Computed values

r2SCAN gives orthorhombic U2ZrS5 [Pnma] (at 600 K) a phononic part of the thermal conductivity for heat flow along the crystallographic a axis of 0.89 W/(m·K), a κL along b of 1.5 W/(m·K) and a lattice thermal conductivity along the c axis of 1.1 W/(m·K). r2SCAN+U predicts that cubic MgCr2O4 [Fd-3m] (at 300 K) has a lattice heat conductivity of 59 W/(m·K), a κ_lat without phonon-isotope scattering of 60 W/(m·K), a lattice thermal conductivity at a crystallite size of 100 nm of 21 W/(m·K), a lattice thermal diffusivity of 21 mm²/s, a CV per unit volume of 2.83 MJ/(m³ K) and an anharmonic linewidth/frequency (heat-capacity-weighted, %) of 0.43.